First-principles data

compound & method & diffusion barrier of interstitial copper along the most favourable path [eV] \\
\hline
thortveitite-type In2Si2O7 & r2SCAN (on a learned potential's structures, which DFT didn't relax again where its forces were small, with any size correction from that potential's own relaxations) & 0.628 \\